Relaxed structures from a DFT study of P on Mg's site in MgZn7Se8 (F-43m)

They can include metastable forms and reference structures, such as a clean host or a free molecule. Learned potentials proposed many of the starting structures, and made any amorphous part.

A periodic cell (Mg3PSe32Zn28, charge +1), relaxed in HSE06:
64
Lattice="0 11.4043 0 -11.4043 0 0 0 0 11.4043" pbc="T T T"
Zn -8.567 2.834 0.009
Zn -2.909 2.891 0.041
Mg -5.681 5.719 0.01
Zn -0.002 5.68 0.001
Zn -8.511 8.491 0.037
Zn -5.721 11.398 0.002
Se -1.308 10.095 1.308
Se -4.303 1.433 1.423
Se -7.161 4.24 1.448
Se -1.431 4.277 1.43
Se -9.968 7.098 1.422
Se -4.191 7.211 1.433
Se -7.126 9.97 1.429
Se -9.965 1.44 1.546
Zn -2.835 0.09 2.835
Zn -2.847 5.722 2.846
Zn -11.313 8.566 2.834
Zn -5.681 8.555 2.846
Zn -5.714 2.866 2.868
Zn -0.041 2.891 2.908
Zn -8.535 5.688 2.868
Zn -8.514 11.361 2.905
Se -1.434 7.21 4.191
Se -4.191 9.967 4.191
Se -1.423 1.434 4.303
Se -7.158 1.464 4.259
Se -9.937 4.245 4.26
Se -4.267 4.293 4.265
Se -7.107 7.133 4.265
Se -9.969 9.978 4.302
Zn -8.562 2.838 5.73
Zn -2.87 2.867 5.712
Zn -5.703 5.697 5.702
Mg -0.01 5.719 5.68
Zn -8.534 8.531 5.71
Zn -2.846 8.556 5.681
Mg -5.681 11.392 5.68
Zn -0.003 11.399 5.721
Se -7.128 4.271 7.127
Se -4.266 7.134 7.106
Se -1.43 9.971 7.126
Se -9.99 1.41 7.152
Se -4.26 1.464 7.156
Se -1.45 4.242 7.159
Se -9.936 7.139 7.153
Se -7.157 9.951 7.156
Zn -2.87 5.689 8.535
Zn -5.711 8.531 8.534
Zn -0.037 8.493 8.511
Zn -2.906 11.363 8.514
Zn -5.73 2.839 8.561
Zn -0.013 2.835 8.564
Zn -8.56 5.671 8.559
Zn -8.565 11.384 8.564
Se -4.261 4.245 9.936
Se -7.154 7.138 9.935
Se -7.152 1.41 9.989
Se -1.55 1.444 9.963
Se -9.99 4.25 9.988
Se -1.422 7.099 9.967
Se -9.956 9.846 9.957
Se -4.302 9.979 9.968
P -11.332 0.069 11.332
Zn -2.833 8.568 11.313

A periodic cell (Mg3PSe32Zn28, net moment 1 μB), relaxed in HSE06:
64
Lattice="0 11.4043 0 -11.4043 0 0 0 0 11.4043" pbc="T T T"
Zn -8.542 2.855 0.024
Mg -5.677 5.72 0.003
Zn -0.011 5.686 0.009
Zn -5.711 11.386 0.009
Zn -2.91 2.847 0.063
Zn -8.551 8.487 0.061
Zn -2.772 8.625 0.067
Se -1.294 10.103 1.292
Se -1.442 4.264 1.44
Se -7.134 9.956 1.439
Se -4.294 1.391 1.454
Se -9.921 1.478 1.544
Se -7.138 4.259 1.46
Se -10.005 7.103 1.454
Se -4.218 7.18 1.453
Zn -0.069 8.624 2.77
Zn -2.772 11.327 2.77
Zn -5.712 2.837 2.863
Zn -0.064 2.848 2.908
Zn -8.56 5.685 2.864
Zn -2.868 5.706 2.866
Zn -5.692 8.531 2.865
Zn -8.552 11.334 2.907
Se -1.455 7.18 4.216
Se -4.218 9.944 4.216
Se -7.174 1.446 4.256
Se -1.456 1.392 4.293
Se -9.951 4.225 4.257
Se -4.284 4.266 4.282
Se -7.131 7.114 4.282
Se -10.006 9.941 4.292
Zn -8.573 2.825 5.727
Zn -2.865 2.837 5.71
Zn -5.716 5.682 5.714
Mg -0.005 5.72 5.676
Zn -8.56 8.533 5.71
Zn -2.867 8.531 5.691
Mg -5.678 11.394 5.676
Zn -0.011 11.386 5.709
Se -9.997 1.401 7.147
Se -7.141 4.256 7.139
Se -1.462 4.259 7.137
Se -4.284 7.114 7.129
Se -7.139 9.937 7.137
Se -1.441 9.956 7.132
Se -4.259 1.447 7.172
Se -9.951 7.139 7.171
Zn -0.025 2.856 8.54
Zn -0.063 8.488 8.549
Zn -8.543 11.373 8.541
Zn -5.729 2.825 8.572
Zn -8.573 5.668 8.572
Zn -2.866 5.685 8.558
Zn -5.712 8.533 8.558
Zn -2.909 11.334 8.55
Se -1.545 1.478 9.919
Se -4.258 4.225 9.95
Se -7.172 7.139 9.949
Se -9.92 9.851 9.918
Se -7.149 1.401 9.995
Se -9.996 4.249 9.995
Se -1.456 7.103 10.003
Se -4.294 9.942 10.004
P -10.893 0.504 10.891

A periodic cell (Mg3PSe32Zn28, charge -1), relaxed in HSE06:
64
Lattice="0 11.4043 0 -11.4043 0 0 0 0 11.4043" pbc="T T T"
P -0.486 0.574 0.247
Zn -2.206 2.213 0.558
Se -9.93 7.108 1.345
Se -4.3 1.359 1.447
Se -7.13 4.25 1.385
Se -4.198 7.168 1.369
Se -7.092 9.931 1.35
Se -1.463 10.036 1.384
Se -1.326 4.29 1.467
Se -9.879 1.484 1.558
Zn -11.322 8.588 2.719
Zn -5.687 2.877 2.805
Zn -8.524 5.686 2.794
Zn -2.841 5.703 2.788
Zn -5.676 8.517 2.78
Zn -8.478 11.344 2.806
Zn -11.308 2.896 2.929
Zn -2.9 11.351 2.896
Se -1.411 7.194 4.114
Se -1.401 1.406 4.245
Se -7.127 1.453 4.188
Se -4.241 4.276 4.223
Se -7.091 7.102 4.221
Se -9.935 9.953 4.224
Se -9.865 4.288 4.296
Se -4.257 9.87 4.257
Mg -0.004 5.75 5.643
Mg -5.726 11.375 5.648
Zn -8.499 2.813 5.701
Zn -2.826 2.83 5.67
Zn -5.683 5.673 5.669
Zn -8.526 8.506 5.663
Zn -2.811 8.476 5.661
Zn -11.381 11.376 5.662
Se -1.364 9.885 7.049
Se -9.923 1.367 7.079
Se -4.284 1.445 7.059
Se -7.071 4.236 7.107
Se -1.435 4.266 7.081
Se -9.912 7.122 7.122
Se -4.236 7.073 7.088
Se -7.151 9.913 7.117
Zn -2.892 11.282 8.343
Zn -11.384 2.801 8.443
Zn -8.529 5.641 8.51
Zn -5.698 8.489 8.484
Zn -5.606 2.878 8.596
Zn -2.899 5.591 8.579
Zn -11.288 8.551 8.577
Zn -8.586 11.285 8.588
Se -1.676 1.515 9.607
Se -7.108 1.392 9.921
Se -9.967 4.205 9.925
Se -7.126 7.097 9.891
Se -1.39 7.087 9.908
Se -4.267 9.941 9.888
Se -4.131 4.125 10.019
Se -9.999 9.969 10.005
Mg -5.613 5.645 11.294
Zn -11.374 5.669 11.339
Zn -2.793 8.547 11.29
Zn -8.55 8.55 11.26
Zn -5.68 11.378 11.333
Zn -8.53 2.786 11.375

A periodic cell (Mg3PSe32Zn28, charge +3), relaxed in DD-RSH-CAM with forces of up to 0.11 eV/Å left:
64
Lattice="0 11.4043 0 -11.4043 0 0 0 0 11.4043" pbc="T T T"
Zn -2.897 2.895 0.113
Zn -8.506 8.504 0.111
Se -10.11 1.29 1.284
Se -1.283 10.117 1.284
Se -4.296 1.42 1.42
Se -7.18 4.221 1.429
Se -1.421 4.299 1.419
Se -9.98 7.106 1.42
Se -4.222 7.18 1.44
Se -7.103 9.98 1.419
Zn -2.902 0.109 2.901
Zn -5.715 2.864 2.859
Zn -0.116 2.897 2.897
Zn -8.537 5.686 2.858
Zn -2.866 5.709 2.865
Zn -11.292 8.501 2.9
Zn -5.693 8.536 2.865
Zn -8.504 11.287 2.896
Se -7.181 1.44 4.214
Se -9.96 4.219 4.214
Se -1.442 7.179 4.222
Se -4.222 9.959 4.222
Se -1.421 1.419 4.295
Se -4.274 4.271 4.273
Se -7.13 7.127 4.273
Se -9.981 9.98 4.294
Zn -11.401 0 5.702
Mg -5.699 0.007 5.698
Zn -8.536 2.864 5.684
Zn -2.86 2.864 5.714
Mg -11.393 5.702 5.698
Zn -5.701 5.7 5.699
Zn -8.537 8.541 5.713
Zn -2.865 8.536 5.692
Se -9.974 1.425 7.1
Se -7.125 4.275 7.123
Se -4.274 7.127 7.128
Se -1.42 9.981 7.102
Se -4.216 1.44 7.18
Se -1.431 4.222 7.179
Se -9.96 7.185 7.18
Se -7.179 9.969 7.178
Zn -8.508 0.11 8.507
Zn -11.289 2.892 8.507
Zn -5.686 2.864 8.535
Zn -8.536 5.715 8.535
Zn -2.86 5.686 8.537
Zn -5.713 8.541 8.537
Zn -0.113 8.504 8.504
Zn -2.897 11.288 8.504
Se -7.101 1.425 9.974
Se -4.215 4.219 9.96
Se -9.975 4.301 9.974
Se -1.421 7.106 9.98
Se -7.181 7.186 9.959
Se -4.294 9.98 9.98
Se -1.284 1.29 10.108
Se -10.112 10.118 10.11
Zn -8.508 2.893 11.287
Zn -2.897 8.503 11.293
P -11.401 0.002 11.4
Zn -5.703 0 11.4
Zn -11.401 5.699 11.4
Mg -5.698 5.703 11.392

A periodic cell (Mg3PSe32Zn28, charge +2, net moment 1 μB), relaxed in DD-RSH-CAM:
64
Lattice="0 11.4043 0 -11.4043 0 0 0 0 11.4043" pbc="T T T"
Zn -2.892 2.885 0.074
Zn -8.516 8.51 0.073
Se -1.314 10.088 1.314
Se -10.031 1.371 1.412
Se -4.298 1.426 1.421
Se -7.168 4.233 1.434
Se -1.425 4.289 1.424
Se -9.975 7.103 1.421
Se -4.214 7.187 1.436
Se -7.112 9.976 1.424
Zn -2.871 0.093 2.871
Zn -5.713 2.864 2.86
Zn -0.075 2.885 2.891
Zn -8.537 5.688 2.86
Zn -2.857 5.711 2.856
Zn -11.309 8.53 2.87
Zn -5.69 8.543 2.856
Zn -8.517 11.326 2.89
Se -7.17 1.448 4.233
Se -9.953 4.231 4.233
Se -1.437 7.186 4.214
Se -4.215 9.964 4.214
Se -1.422 1.426 4.297
Se -4.272 4.28 4.271
Se -7.121 7.128 4.271
Se -9.975 9.978 4.297
Mg -5.692 0.002 5.691
Zn -8.547 2.853 5.702
Zn -2.862 2.865 5.712
Mg -11.398 5.709 5.691
Zn -5.702 5.699 5.701
Zn -8.536 8.539 5.712
Zn -2.857 8.544 5.689
Zn -11.403 11.402 5.709
Se -9.98 1.421 7.121
Se -7.126 4.275 7.125
Se -4.272 7.129 7.12
Se -1.425 9.976 7.112
Se -4.234 1.448 7.169
Se -1.435 4.234 7.166
Se -9.953 7.166 7.169
Se -7.167 9.965 7.166
Zn -8.537 0.053 8.536
Zn -11.348 2.864 8.536
Zn -5.703 2.854 8.546
Zn -8.546 5.697 8.546
Zn -2.861 5.689 8.536
Zn -5.713 8.539 8.536
Zn -0.074 8.51 8.516
Zn -2.891 11.327 8.516
Se -7.122 1.421 9.979
Se -1.413 1.372 10.029
Se -4.234 4.232 9.952
Se -9.98 4.278 9.979
Se -1.422 7.103 9.975
Se -7.17 7.166 9.952
Se -10.029 9.988 10.029
Se -4.298 9.979 9.974
Zn -8.537 2.863 11.347
Zn -2.869 8.531 11.308
P -11.38 0.022 11.379
Zn -11.402 5.691 11.401
Mg -5.692 5.709 11.397
Zn -5.71 11.402 11.402

A periodic cell (Mg3PSe32Zn28, charge +1), relaxed in DD-RSH-CAM:
64
Lattice="0 11.4043 0 -11.4043 0 0 0 0 11.4043" pbc="T T T"
Zn -8.567 2.834 0.012
Zn -2.913 2.893 0.042
Mg -5.68 5.72 0.01
Zn -0.002 5.68 0.001
Zn -8.508 8.488 0.038
Zn -5.722 11.398 0.002
Se -1.291 10.112 1.292
Se -4.305 1.431 1.424
Se -7.153 4.248 1.44
Se -1.431 4.276 1.43
Se -9.97 7.096 1.423
Se -4.196 7.206 1.426
Se -7.128 9.97 1.429
Se -9.975 1.431 1.544
Zn -2.831 0.087 2.831
Zn -2.846 5.723 2.846
Zn -11.316 8.57 2.829
Zn -5.68 8.556 2.845
Zn -5.714 2.867 2.868
Zn -0.042 2.893 2.911
Zn -8.535 5.688 2.868
Zn -8.513 11.36 2.908
Se -1.427 7.205 4.196
Se -4.196 9.974 4.196
Se -1.424 1.432 4.305
Se -7.151 1.458 4.267
Se -9.942 4.252 4.268
Se -4.267 4.293 4.265
Se -7.107 7.134 4.265
Se -9.971 9.977 4.304
Zn -8.563 2.837 5.731
Zn -2.87 2.867 5.712
Zn -5.703 5.697 5.702
Mg -0.01 5.721 5.678
Zn -8.534 8.531 5.71
Zn -2.845 8.556 5.68
Mg -5.679 11.392 5.678
Zn -0.003 11.399 5.721
Se -4.268 1.458 7.149
Se -7.128 4.271 7.127
Se -9.941 7.131 7.146
Se -4.266 7.134 7.106
Se -7.149 9.958 7.148
Se -1.43 9.971 7.128
Se -9.991 1.408 7.155
Se -1.442 4.25 7.15
Zn -2.869 5.689 8.534
Zn -5.711 8.532 8.533
Zn -0.038 8.489 8.509
Zn -2.909 11.362 8.512
Zn -5.731 2.838 8.562
Zn -0.016 2.835 8.565
Zn -8.561 5.67 8.56
Zn -8.565 11.381 8.564
Se -4.269 4.252 9.941
Se -7.147 7.13 9.941
Se -7.155 1.408 9.99
Se -1.547 1.435 9.973
Se -9.991 4.247 9.989
Se -1.423 7.097 9.969
Se -9.965 9.848 9.967
Se -4.304 9.978 9.97
P -11.324 0.077 11.323
Zn -2.829 8.572 11.315

A periodic cell (Mg3PSe32Zn28, net moment 1 μB), relaxed in DD-RSH-CAM with forces of up to 0.12 eV/Å left:
64
Lattice="0 11.4043 0 -11.4043 0 0 0 0 11.4043" pbc="T T T"
Zn -8.542 2.856 0.026
Mg -5.675 5.722 0.002
Zn -0.012 5.687 0.009
Zn -5.71 11.386 0.01
Zn -2.911 2.845 0.066
Zn -8.553 8.486 0.064
Zn -2.766 8.63 0.07
Se -1.273 10.123 1.271
Se -1.442 4.263 1.44
Se -4.221 7.177 1.445
Se -7.135 9.956 1.44
Se -4.296 1.388 1.458
Se -9.931 1.468 1.537
Se -7.13 4.267 1.452
Se -10.008 7.101 1.458
Zn -0.073 8.63 2.764
Zn -2.766 11.324 2.765
Zn -5.714 2.837 2.864
Zn -0.067 2.846 2.909
Zn -8.56 5.684 2.864
Zn -2.867 5.707 2.865
Zn -5.691 8.532 2.864
Zn -8.554 11.331 2.908
Se -1.447 7.176 4.22
Se -4.222 9.952 4.22
Se -7.169 1.439 4.263
Se -1.46 1.389 4.294
Se -9.959 4.23 4.263
Se -4.284 4.266 4.282
Se -7.131 7.114 4.282
Se -10.009 9.937 4.294
Zn -8.575 2.823 5.727
Zn -2.866 2.837 5.712
Zn -5.716 5.681 5.714
Mg -0.004 5.722 5.674
Zn -8.559 8.532 5.712
Zn -2.867 8.532 5.69
Mg -5.676 11.395 5.674
Zn -0.011 11.386 5.708
Se -9.999 1.399 7.149
Se -7.142 4.255 7.14
Se -1.454 4.267 7.128
Se -4.284 7.113 7.129
Se -7.13 9.944 7.129
Se -1.442 9.956 7.133
Se -4.265 1.439 7.168
Se -9.958 7.132 7.166
Zn -0.027 2.857 8.539
Zn -8.542 11.371 8.54
Zn -5.729 2.824 8.573
Zn -8.574 5.668 8.573
Zn -2.866 5.684 8.558
Zn -5.714 8.532 8.557
Zn -0.066 8.486 8.55
Zn -2.91 11.332 8.552
Se -1.538 1.468 9.929
Se -9.93 9.858 9.928
Se -7.15 1.399 9.997
Se -9.998 4.247 9.997
Se -4.265 4.229 9.957
Se -7.168 7.132 9.957
Se -1.46 7.101 10.006
Se -4.296 9.937 10.007
P -10.879 0.518 10.877

A periodic cell (Mg3PSe32Zn28, charge -1), relaxed in DD-RSH-CAM with forces of up to 0.12 eV/Å left:
64
Lattice="0 11.4043 0 -11.4043 0 0 0 0 11.4043" pbc="T T T"
P -0.482 0.583 0.255
Zn -2.235 2.243 0.535
Se -9.929 7.108 1.343
Se -7.09 9.927 1.347
Se -4.31 1.358 1.447
Se -7.125 4.259 1.375
Se -4.203 7.165 1.36
Se -1.451 10.051 1.369
Se -1.327 4.301 1.466
Se -9.885 1.475 1.556
Zn -11.323 8.592 2.711
Zn -5.691 2.88 2.803
Zn -8.526 5.685 2.793
Zn -2.845 5.707 2.787
Zn -5.675 8.517 2.779
Zn -8.475 11.339 2.806
Zn -11.311 2.899 2.926
Zn -2.9 11.35 2.892
Se -1.403 7.19 4.116
Se -7.122 1.446 4.192
Se -1.403 1.406 4.24
Se -4.241 4.276 4.224
Se -7.091 7.101 4.221
Se -9.936 9.951 4.224
Se -9.871 4.295 4.306
Se -4.264 9.874 4.267
Mg -0.005 5.754 5.641
Mg -5.728 11.377 5.647
Zn -8.495 2.812 5.703
Zn -2.826 2.831 5.671
Zn -5.683 5.672 5.671
Zn -8.526 8.506 5.665
Zn -2.81 8.471 5.661
Zn -11.381 11.376 5.659
Se -1.361 9.882 7.048
Se -9.923 1.365 7.079
Se -4.293 1.44 7.051
Se -7.063 4.232 7.116
Se -1.427 4.275 7.074
Se -9.918 7.115 7.118
Se -4.232 7.066 7.095
Se -7.145 9.921 7.112
Zn -2.9 11.277 8.339
Zn -11.385 2.803 8.442
Zn -8.53 5.639 8.511
Zn -5.7 8.487 8.483
Zn -5.594 2.877 8.607
Zn -2.897 5.58 8.589
Zn -11.286 8.555 8.578
Zn -8.59 11.284 8.591
Se -1.675 1.504 9.61
Se -7.11 1.392 9.916
Se -9.968 4.201 9.927
Se -7.116 7.084 9.899
Se -1.389 7.087 9.902
Se -4.27 9.938 9.889
Se -10.01 9.977 10.02
Se -4.118 4.113 10.054
Mg -5.606 5.641 11.296
Zn -11.374 5.672 11.335
Zn -8.548 8.548 11.258
Zn -2.787 8.55 11.289
Zn -5.682 11.379 11.329
Zn -8.53 2.782 11.375

A periodic cell (Mg3PSe32Zn28, atomic moments summing to 0.6 μB), relaxed in r2SCAN:
64
Lattice="0 11.4043 0 -11.4043 0 0 0 0 11.4043" pbc="T T T"
P -0.63 0.66 0.626
Se -4.283 1.415 1.407
Se -7.147 4.235 1.439
Se -1.406 4.257 1.399
Se -9.946 7.108 1.379
Se -4.192 7.171 1.43
Se -7.111 9.934 1.391
Se -1.454 9.956 1.441
Se -9.851 1.458 1.54
Zn -5.686 2.848 2.828
Zn -8.535 5.69 2.831
Zn -2.819 5.687 2.816
Zn -11.308 8.522 2.824
Zn -5.687 8.524 2.822
Zn -2.88 0.011 2.879
Zn -11.381 2.866 2.88
Zn -8.463 11.322 2.88
Se -7.133 1.464 4.235
Se -4.25 4.279 4.244
Se -1.436 7.174 4.185
Se -4.256 9.929 4.238
Se -1.408 1.419 4.277
Se -9.927 4.267 4.262
Se -7.104 7.11 4.255
Se -9.945 9.953 4.28
Zn -8.547 2.83 5.703
Zn -2.835 2.847 5.679
Mg -11.4 5.732 5.701
Zn -5.684 5.677 5.681
Zn -8.525 8.512 5.719
Zn -2.846 8.524 5.669
Zn -11.395 11.382 5.703
Mg -5.709 11.388 5.708
Se -9.961 1.397 7.116
Se -4.245 1.469 7.133
Se -1.445 4.231 7.14
Se -7.114 4.264 7.107
Se -4.266 7.112 7.102
Se -1.411 9.934 7.097
Se -9.939 7.163 7.174
Se -7.172 9.938 7.168
Zn -11.372 2.832 8.523
Zn -8.535 5.691 8.53
Zn -2.841 5.682 8.527
Zn -5.728 8.515 8.529
Zn -2.886 11.327 8.459
Zn -5.716 2.834 8.55
Zn -11.311 8.633 8.61
Zn -8.637 11.299 8.616
Se -7.136 1.396 9.948
Se -1.543 1.457 9.852
Se -4.267 4.266 9.925
Se -1.395 7.118 9.928
Se -7.182 7.161 9.938
Se -4.292 9.963 9.941
Se -9.969 4.255 9.961
Se -10.088 10.081 10.077
Zn -2.845 8.523 11.295
Zn -8.634 8.625 11.302
Zn -8.528 2.835 11.368
Zn -2.885 2.862 11.38
Zn -11.403 5.691 11.379
Mg -5.704 5.731 11.395
Zn -5.722 11.398 11.39
